DFT results

| Formula | Case | Method | Remark | Quadrupole coupling C_Q of ¹¹⁵In [MHz] |
|---|---|---|---|---|
| low-density amorphous InGaZnO$_{4}$ (5.53 g/cm³) | In atom (bonded to 6 O at 2.15 to 2.25 Å), no defects, quench #2 | r2SCAN with semicore states | such values missed their lab check, which had only other elements; a learned potential made the glass; the sign means little, as η is near 1 | 137 |
| amorphous In-Ga-Zn-O (In:Ga:Zn = 4:2:3) | In atom (bonded to 5 O and 1 H; to 5 O without the defect; 2.14 Å from the defect) at interstitial H (charge -1; as H on metal; nearest metals Zn at 1.6 Å, In at 2.1 Å, In at 2.9 Å, In at 3.0 Å and In at 3.1 Å) | HSE06 on r2SCAN geometries | such values missed their lab check, which had only other elements; a learned potential made the glass; usually not the lowest form at this charge | -163 |
| amorphous In-Ga oxide (In:Ga = 3:1) | In atom (bonded to 7 O at 2.11 to 2.60 Å), defect-free, quenched sample 1 | r2SCAN with semicore states | such values missed their lab check, which had only other elements; a learned potential made the glass | -174 |
| amorphous In-Ga-Zn-O (In:Ga:Zn = 4:1:1) | In atom (bonded to 6 O; 3.93 Å from the defect) at interstitial H (charge +1; as a hydroxyl; nearest metals Ga at 2.4 Å, In at 2.7 Å, In at 2.7 Å, Ga at 2.9 Å and Ga at 3.1 Å) | HSE06 on r2SCAN geometries | such values missed their lab check, which had only other elements; a learned potential made the glass; the sign means little, as η is near 1 | 154 |